First-principles data

K3SbSeS3 (space group R3c) by r²SCAN+rVV10 -> abs(CQ) for S 33.3 MHz, max. NQR freq. (S) 16.6 MHz
TaPd5Al (space group P4/mmm) by r²SCAN -> abs(CQ) for Al 0.767 MHz, max. NQR freq. (Al) 0.230 MHz
C14H18N2O5Zn (space group C2/c) by r²SCAN+rVV10 -> abs(CQ) for Zn 8.24 MHz, max. NQR freq. (Zn) 2.47 MHz
BaCa2Ag6 (space group P6/mmm) by r²SCAN -> abs(CQ) for Ca 0.392 MHz, max. NQR freq. (Ca) 0.084 MHz, principal component of the electric field gradient at the silver site 7.55 ×10²¹ V/m², η of the EFG at Ag 0.71
SrZn3Al2 (space group P6/mmm) by r²SCAN -> abs(CQ) for Zn 4.00 MHz, max. NQR freq. (Zn) 1.13 MHz, principal component of the electric field gradient at the aluminum site -1.71 ×10²¹ V/m², η of the EFG at Al 0.00, abs(CQ) for Al 6.06 MHz, max. NQR freq. (Al) 1.82 MHz
CaAg4ZnGa2 (space group R-3m) by r²SCAN -> abs(CQ) for Zn 1.66 MHz, max. NQR freq. (Zn) 0.497 MHz, principal component of the electric field gradient at the gallium site 6.73 ×10²¹ V/m², η of the EFG at Ga 0.00, abs(CQ) for Ga 27.8 MHz, max. NQR freq. (Ga) 13.9 MHz
Ag4TeS4 (space group I4/m) by r²SCAN -> abs(CQ) for S 9.37 MHz, max. NQR freq. (S) 5.14 MHz
SrPdSi2 (space group Cmcm) by r²SCAN -> abs(CQ) for Pd 69.7 MHz, max. NQR freq. (Pd) 19.3 MHz